We ran ωB97M-V/SMD//B3LYP-D4 with 12 explicit outer waters on the acid–base equilibrium [Ti(C₆H₅O₂)(OH)(H₂O)₄]²⁺ ⇌ H⁺ + [Ti(C₆H₄O₂)(OH)(H₂O)₄]⁺ in aqueous medium (ligand, in any protonation state: catecholate) (remark: this method missed its lab check; the method's mean absolute error on like measurements is 1.6 log units) and found that its acidity constant pK_a at 25 °C is 0.5 and its Δ_rG° at 25 °C is 2.7 kJ mol⁻¹.

We ran one-shot HSE06 on r2SCAN+rVV10 orbitals and geometries on a free-standing (101) film of 8 cation layers cut from polar orthorhombic (Pca21) Hf0.5Zr0.5O2 (polar axis c, Hf and Zr in alternate planes, with 1 × (O added as a peroxide) on each face per 37 Å² cell) (remark: not checked against measurements; includes the effect of the field from its faces' net charge; it may have no barrier to the lower form; only metastable) and found that its surface excess energy per unit area relative to the parent crystal and gaseous O₂ at 0 K, averaged over both sides is 1.728 J/m2 and its total energy referenced to the bulk monoclinic (P21/c) crystal and isolated O₂ molecules at T = 0 K is 562.2 meV per cation.

We ran HSE06-D3//r2SCAN+rVV10 on HNMe2 adsorbed on Si(100)-(2×1), with one Br on each dimer atom (coverage 0.85 per nm², intact) (remark: not checked against measurements) and found that its adsorption energy E_ads (negative = exothermic) is -0.31 eV.

When the reaction Mo(CH2CHCH2)Cp(CO)2* + O* → Mo(CH2CCH2)Cp(CO)2* + OH* on Mo(321) precovered with 10.8 O per nm² (1.67 nm² cell) is calculated with rev-vdW-DF2 (remark: this method missed its lab check on clean surfaces' barriers; the barrier may be far too high, as the path may not begin at the reactant's lowest pose; the clean surface was searched harder than the layer; it binds differently on the clean surface; the clean surface's cell may differ in width; the clean surface's value is doubtful), the transition-state energy relative to that on the clean surface, both referenced to the gas phase is 6.36 eV.

When a C interstitial in trigonal Ta₂N (P-31m) (most stable site, C takes a site of N and pushes that atom out, C next to 6 Ta, host N displaced off the lattice sites, C taken from CH4 with release of H2) is calculated with DFT-r2SCAN (remark: not checked against measurements; the lowest interstitial has a host atom off its site, which may take a high barrier to reach; in the undisturbed crystal it would dissolve less, bind to vacancies more strongly and perhaps move faster), the heat of solution without zero-point correction is 1.00 eV and the solution energy E_sol including zero-point energy is 0.46 eV.

We ran LAK on r2SCAN geometries on a Zn atom (neighbours O at 1.93, 2.01, 2.04, 2.16 and 2.26 Å; nearest metal Zn at 2.84 Å; 2.36 Å from the defect) at interstitial H (charge +1; as a hydroxyl; nearest metals Zn at 2.4 Å, In at 2.6 Å, Zn at 2.7 Å, In at 2.7 Å and In at 2.8 Å) in amorphous In-Zn oxide (In:Zn = 5:1) (remark: such values missed their lab check; a learned potential made the glass) and found that its QCC C_Q for Zn-67 is -17.3 MHz and its EFG asymmetry parameter η is 0.39.

We ran HSE06 ΔSCF on r2SCAN geometries on the Sc–W complex (Sc_{Hf}–W_{Hf}) in m-HfO₂ (charge +1, atom: O with 1 W at 1.86 Å, 1 Hf at 2.18 Å and 1 Sc at 2.30 Å, 1.9 Å from the defect) (remark: such values missed their lab check) and found that its O 1s binding energy shift with respect to the corresponding site in the pristine bulk is 0.87 eV and its ΔE_B(O 1s) relative to the perfect-crystal O site average is 0.61 eV.

When the reaction Ir(acac)(CO)2* → Ir(CO)2* + acac* on Ir(111) precovered with 5.0 C2H5 per nm² (1.61 nm² cell, acac: acetylacetonate) is calculated with r2SCAN+rVV10//rev-vdW-DF2 (remark: the same calculation in rev-vdW-DF2 missed its lab check on clean surfaces' barriers; DFT didn't follow the whole path), the intrinsic activation energy of the surface step, from the adsorbed reactant is 3.06 eV, the transition-state energy referenced to the vapor-phase reactant is 1.03 eV and the transition-state energy relative to that on the clean surface, both referenced to the gas phase is 3.42 eV.

We ran r2SCAN+rVV10 on one N2 molecule in amorphous CaMgSi2O6 (at one cell's bottleneck, in a ring of 2 Ca, 1 Mg, 4 Si and 7 O atoms, centred 2.17 Å from the nearest atom of the undisturbed glass, closest contact N to O 2.43 Å, at the transition state) (remark: a learned potential made the glass; bonds of the glass change) and found that its highest harmonic frequency from the guest-only partial Hessian is 2430 cm⁻¹, its 2nd highest harmonic frequency from the guest-only partial Hessian is 330 cm⁻¹, its harmonic vibrational frequency of the guest's 3rd highest mode with the glass atoms frozen is 280 cm⁻¹, its harmonic vibrational frequency of the guest's 4th highest mode with the glass atoms frozen is 240 cm⁻¹ and its harmonic vibrational frequency of the guest's 5th highest mode with the glass atoms frozen is 160 cm⁻¹.

When the reaction Si₃H₈* + F* → SiH₃SiH₂SiH₂* + HF* on Si-terminated Mo₃Si(110) precovered with 14.8 F per nm² (1.35 nm² cell) is calculated with RPBE//rev-vdW-DF2 (remark: the layer has a lower arrangement that the search missed; the barrier may be too high, as the path starts above the reactants' lowest state; the surface itself rearranges; the layer rearranges into a higher form than its reference, and a lower one may exist; may include a further rebuilding of the surface; it binds differently on the clean surface), the transition-state energy relative to that on the clean surface, both referenced to the gas phase is 4.02 eV.

We ran r2SCAN with a full core hole on an O atom (neighbours Ga at 1.86 Å (which has 5 O), Ga at 1.92 Å (5 O), In at 2.24 Å (5 O)) in non-crystalline In-Ga oxide of metal composition In:Ga = 3:1 (defect-free, quenched sample 6, 1 eV broadening, energy scale calibrated to ZnO's measured peak) (remark: not checked against measurements; a learned potential made the glass) and found that its X-ray absorption cross-section σ at O K-edge peak 1 of 3 is 1.09 Mb, its cross section at the 2nd of 3 maxima in the O K-edge NEXAFS is 0.61 Mb and its O K-edge XAS peak height (absolute cross section, 3rd of 3 peaks) is 0.58 Mb.

We ran DFT-HSE06 on an O vacancy in amorphous In2O3 (in cells of 150 atoms) (mean over 10 sites with 3 In around the O site) (remark: a learned potential made the glass; not checked against measurements) and found that its minimum one-hop energy barrier for vacancy migration, charge +2 is 0.55 eV.

When Zn-site Al in ZnTe (charge +1, Td symmetry, local vibrational mode: the only one, 3-fold degenerate) is calculated with DFT-r2SCAN, the harmonic vibrational wavenumber is 305 cm⁻¹ and the harmonic frequency calculated in the 64-atom host supercell with one k-point is 304 cm⁻¹.

We ran DD-r2SCAN on B on Si's site next to C on Si's site in beta-Si3N4 (P63/m) (net spin 0 μB at charge -1 and 1 μB at charge -2) (remark: the pair isn't bound at some charges) and found that its (−2/−1) level relative to the valence band maximum is 4.75 eV and its (−2/−1) level's depth below the conduction band minimum is 2.20 eV.

We ran r2SCAN+rVV10 on Sc on As's site in monoclinic As2Se3 (P21/c) (on the 4e site with 3 Se neighbours at a mean 2.42 Å) and found that its shortest Sc–Se separation, defect charge +2 is 2.64 Å, its displacement of Sc from the lattice site in charge state +2 is 1.18 Å, its shortest Sc–Se separation, defect charge 0 is 2.61 Å, its displacement of Sc from the lattice site in charge state 0 is 0.55 Å, its shortest Sc–Se separation, defect charge -1 is 2.66 Å and its displacement of Sc from the lattice site in charge state -1 is 0.65 Å.

We ran DD-r2SCAN on P on Si's site next to Sn on Si's site in α-quartz SiO2 (P3221) (in its lowest form at each charge) (remark: the supercell may bias an open shell's anisotropy; not checked against measurements) and found that its lowest eigenvalue of the elastic dipole tensor in charge state 0 (positive for lattice expansion) is -1.4 eV, its P_2 (q = 0), elastic dipole tensor eigenvalue with P_1 ≤ P_2 ≤ P_3 (positive for expansion) is 3.3 eV and its elastic dipole tensor, max. principal value (q = 0, > 0 for expansion) is 10.2 eV.